First-principles data

Crystal; System; Theory; Remark; Result
H migration along the Σ5 (210)[001] symmetric tilt grain boundary in fcc Al; -; PBEsol; the same calculation in r2SCAN missed its lab check; "migration activation energy E_m of the H interstitial along [001] 0.26 eV; migration activation energy E_m of the H interstitial along [1-20] 0.26 eV"
diffusion of H along the Σ9 (221)[1-10] symmetric tilt grain boundary of fcc Ir; -; r²SCAN; this method missed its lab check; "migration activation energy E_m of the H interstitial along [1-10] 0.20 eV; migration activation energy E_m of the H interstitial along [11-4] 0.94 eV"
interfacial diffusion of H along the Ti-terminated Al(111)–TiN(111) coincidence boundary; 13:12 surface unit cells, twist angle 16.1°, in-plane strain in TiN of -1.7% and -1.7%; RPBE; "the same calculation in r2SCAN missed its lab check; an idealized interface"; "migration activation energy E_m of the H interstitial along [-101] 0.39 eV; migration activation energy E_m of the H interstitial along [1-21] 0.39 eV"
H grain-boundary diffusion in the (11-21)[1-100] symmetric tilt GB of HCP Ru; -; PBEsol; the same calculation in r2SCAN missed its lab check; "migration activation energy E_m of the H interstitial along [1-100] 0.55 eV; migration activation energy E_m of the H interstitial along [11-2-6] 0.55 eV"
H interfacial diffusion along the coincidence boundary between Cu(111) and 3C-SiC(111) terminated by Si; 13:9 surface unit cells, twist angle 13.9°, in-plane strain in SiC of -1.4% and -1.4%; r²SCAN; "this method missed its lab check; an idealized interface"; "migration activation energy E_m of the H interstitial along [-101] 0.39 eV; migration activation energy E_m of the H interstitial along [1-21] 0.39 eV"